First-principles data

When HfSnO4 in Cmmm (-1.2% uniaxial strain along [001]) is calculated with PBEsol, the E(ε) − E(0) is 2.041 meV per atom and the uniaxial stress σ (positive in tension) is -4.266 GPa.

We ran PBEsol on high quartz (SiO2) (ε_biax = -1% in the (0001) plane) and found that its E(ε) − E(0) is 1.256 meV per atom and its mean biaxial stress (tension positive) is -1.406 GPa.

We ran PET-OMAD-S (machine-learned potential) on K2ClBr in C2/m ([100]–[010] shear strain: +2.25%) and found that its E(ε) − E(0) is 0.719 meV per atom and its shear stress τ is 0.316 GPa.

When TaNb2C3 in R32 (-1.5% uniaxial strain along [0001]) is calculated with PET-MAD-S 1.6 (machine-learned potential), the E(ε) − E(0) is 5.274 meV per atom and the uniaxial stress σ (positive in tension) is -9.585 GPa.